Computed values

IrClF4 in P21 by r²SCAN+rVV10 -> computed Eg (direct) 0.36 eV
AuScSnSeS2 in Cmcm by HSE -> computed Eg (direct) 1.75 eV, computed band-gap energy (incl. SOC) 0.68 eV, computed SOC-corrected minimum direct gap 1.67 eV
C9H19O4PSi in P21 by HSE -> computed Eg (direct) 6.22 eV, computed band-gap energy (incl. SOC) 6.13 eV
Rb3CaPb2F9 in P-3m1 by HSE -> computed Eg (direct) 5.27 eV, computed band-gap energy (incl. SOC) 4.47 eV, computed SOC-corrected minimum direct gap 4.47 eV
Li6NI3 in I4/m by HSE -> computed Eg (direct) 3.74 eV, computed band-gap energy (incl. SOC) 3.58 eV, computed SOC-corrected minimum direct gap 3.64 eV
Rb2CdNiF6 in Fm-3m by HSE -> computed Eg (direct) 5.46 eV
Tl5Br4F in I4/mmm by HSE -> computed Eg (direct) 2.46 eV, computed band-gap energy (incl. SOC) 2.26 eV, computed SOC-corrected minimum direct gap 2.26 eV
NaNdP2S6 in P-1 by r²SCAN (remark: 4f levels left out) -> computed Eg (direct) 2.96 eV
PtSe2O5 in C2/c by r²SCAN+rVV10 -> computed Eg (direct) 1.20 eV, computed band-gap energy (incl. SOC) 1.13 eV
CuHPO3·2H2O in P2_1/c by HSE -> computed Eg (direct) 4.40 eV
BaAuNpO6 in C2 by r²SCAN -> computed Eg (direct) 0.95 eV, computed band-gap energy (incl. SOC) 0.72 eV
Na5PuO5 in C2/m by r²SCAN+U -> computed Eg (direct) 2.03 eV, computed band-gap energy (incl. SOC) 1.89 eV